First-principles data

PtFe7 (Cmmm), -1% biaxial strain in the (010) plane
functional: DFT-PBEsol
remark: doubtful
strain energy Es: 3.218 meV/atom

InPt3Mg4 (P4/mmm)
functional: SCAN+rVV10
near-Fermi-level density of states (DOS, window half-width ≈ 0.2 eV): 0.284 states/eV per atom

Co3CdO4 (R-3m)
functional: LDA+U
net magnetic moment μ: 0.0 μB/atom

MnSrCl4 (P2/m), spins parallel
functional: r²SCAN+rVV10
volume: 27 Å^3/atom

C22H24S2 (P-1)
functional: r²SCAN+rVV10
average electron effective mass: 3.29 m0

NaScSn2O6 (R3)
functional: hybrid DFT (HSE06)
formation enthalpy: -2.2 eV per atom

NbTa3Rb4O12 (Im-3m)
functional: DFT (r2SCAN)
formation enthalpy: -2.8 eV per atom

MgCeCu2 (P63/mmc)
functional: MS1
remark: doubtful: the average over energy may be far from the value at the Fermi level itself, and can even change the other way
near-Fermi-level density of states (DOS, window half-width ≈ 0.2 eV): 1.383 states/eV per atom

CrNb4 (I4/m)
functional: DFT (r2SCAN)
D_calc: 8.424 g/cm^3
mean NN distance: 2.712 angstrom
unit-cell edge length a: 7.243 angstrom
unit cell dimension c: 3.183 angstrom
average distance from the Cr site to its 8 nearest neighbors: 2.712 angstrom

ZrSi5C3Ge3 (P3m1)
functional: DFT (LDA)
remark: doubtful
near-Fermi-level density of states (DOS, window half-width ≈ 0.4 eV): 0.358 states/eV per atom

GaCr3C2 (P6_3/mmc)
functional: DFT (r2SCAN)
remark: doubtful: it includes the strain energy of another functional's geometry
formation enthalpy: 0.0 eV per atom

Be2Pb3S5 (R3m)
functional: hybrid DFT (HSE06)
calculated energy band gap: 0.7 eV